Simulation summary

DFT (PBEsol) run on amorphous solid Ru₆₅B₃₅, melt-quenched (remark: a learned potential made the glass) finished: typical distance from B to the nearest atom of the same element = 1.92 Å, typical B→Ru NN distance = 2.11 Å, typical distance from Ru to the nearest atom of the same element = 2.59 Å
DFT (PBEsol) run on nickel silicide NiSi₂ [#225], randomly distributed substitutional B on Si sites, 2.9 per 100 lattice sites, or 4% of the Si sites finished: typical dNN(B–B) = 3.62 Å, typical shortest B–Ni distance for each B atom = 2.22 Å, typical shortest B–Si distance for each B atom = 2.57 Å, typical dNN(Ni–Ni) = 3.76 Å, typical shortest Ni–Si distance for each Ni atom = 2.32 Å, typical dNN(Si–Si) = 2.65 Å
DFT (PBEsol) run on WSi2 [I4/mmm], randomly placed B atoms on Si sites, 3.2 per 100 lattice sites, or 5% of the Si sites finished: typical dNN(B–B) = 5.11 Å, typical shortest B–W distance for each B atom = 2.49 Å, typical shortest B–Si distance for each B atom = 2.42 Å, typical dNN(W–W) = 3.18 Å, typical shortest W–Si distance for each W atom = 2.59 Å, typical dNN(Si–Si) = 2.59 Å
DFT (PBEsol) run on Ti [P63/mmc], randomly placed interstitial B atoms, 3.1 per 100 lattice sites finished: typical dNN(B–B) = 4.58 Å, typical shortest B–Ti distance for each B atom = 2.14 Å, typical dNN(Ti–Ti) = 2.81 Å
DFT (PBEsol) run on Ta [#229], boron atoms inserted at random interstitial positions, 3.0 per 100 lattice sites finished: typical dNN(B–B) = 4.53 Å, typical shortest B–Ta distance for each B atom = 2.10 Å, typical dNN(Ta–Ta) = 2.80 Å
DFT (PBEsol) run on Ru [P63/mmc], randomly placed interstitial B atoms, 3.1 per 100 lattice sites finished: typical dNN(B–B) = 5.07 Å, typical shortest B–Ru distance for each B atom = 2.01 Å, typical dNN(Ru–Ru) = 2.60 Å